DFT results

NbO2 (space group I41/amd), (001) surface / r2SCAN meta-GGA / specific surface energy: 0.93 J m-2
PdPt2Ag12Au21(10-1) surface (space group P-1) / RPBE / specific surface energy: 0.72 J m-2